With rVV10, we obtain for GeIn3SbS7 in P3m1 a volume of 23.2 Å³/atom.
Calculations on CuHfTiBi3 in Pmm2 with DFT-LDA yield an electronic DOS in a window of about ±0.2 eV centered on the Fermi energy of 0.682 states/eV per atom.
Calculations on Zn2Cd2S3Se in P3m1 with PBE+D3(BJ) (remark: doubtful: it includes the strain energy of another functional's geometry) yield an E_f of -0.68 eV per atom.
With PET-MAD-S 1.6 (machine-learned potential), we obtain for LuAgS2 in R-3m an E_f of -1.54 eV per atom.
Calculations on Co7Fe in P-6m2 (+1.6% equibiaxial strain in (0001), other strain components zero) with GGA-PBEsol (remark: doubtful) yield a strain energy of 9.421 meV per atom.
With GGA-PBE, we obtain for SnMn4P10 in R3m an E_f of 0.02 eV per atom.
With PET-OMat-S (machine-learned potential), we obtain for ZrTi2MnO6 in R3 a bulk modulus B of 172 GPa.
With GGA-PBE, we obtain for Fe4DyC4 in P42/n a volume of 9.7 Å³/atom.